Calculated properties

Formula & Symmetry & Method & Bulk modulus [GPa] \\
\hline
CoNi2Cu2 & #44 & MACE-MPA-0 (machine-learned potential) & 166 \\